First-principles data

Task: estimate the DFT-r2SCAN result for tetragonal As2Si2Zn (I41/amd).
Answer: net magnetic moment 0.00 μB per atom

Q: What does DFT-HSE06 give for Li2MgSbH (P4/mmm)?
A: The net magnetic moment is 0.00 μB per atom.

Task: estimate the r²SCAN+rVV10 result for trigonal O2SeY2 (P-3m1).
Answer: net magnetic moment 0.00 μB per atom

Task: estimate the DFT-r2SCAN result for hexagonal Cu2ISr2 (P-6m2).
Answer: net magnetic moment 0.00 μB per atom